formula; system; functional; remark; standard ΔG at 25 °C [kJ mol⁻¹]
aqueous conversion of [Fe(H3SiO4)(OH)(H2O)4] (octahedral, quintet, ligand bound by 1 O, protonated at O ×3) to [Fe(H3SiO4)(OH)(H2O)3] (square pyramidal, quintet, ligand bound by 1 O, protonated at O ×3); "balanced by liquid water; ligand, in any protonation state: silicate"; r2SCAN-D4/SMD//B3LYP-D4 with no outer waters; not checked against measurements; -5.3